DFT results

| Formula | Symmetry | System | Method | Atomic spin population (Voronoi partitioning) [electrons] |
|---|---|---|---|---|
| diamond cubic Si | Fd-3m | interstitial Fe next to interstitial H, charge +2, spin 3/2, about Cs symmetry, nucleus: Si with 4 Si at 2.35 to 2.41 Å and 1 Fe at 2.77 Å, 2.77 Å from the atom with the most spin, mean of 2 alike | r2SCAN on HSE06 geometries | -0.009 |